{"formula": "an As vacancy near the interface of pseudomorphic In0.5Ga0.5P on GaAs(001)", "case": "2.1 Å into the GaAs from interface 1, at a site bonded to 4 Ga", "xc": "DFT-HSE06", "remark": "one site in one model; one charge is only metastable; this method missed its lab check", "defect level above the GaAs VBM for a change of charge from +2 to +1 with atoms frozen in the initial-state geometry [eV]": 0.43, "energy gained by relaxing the defect in charge state +1 from the geometry of charge state +2 [eV]": 0.67, "ΔQ between the relaxed geometries of charge states +2 and +1 [amu^½ Å]": 11.0}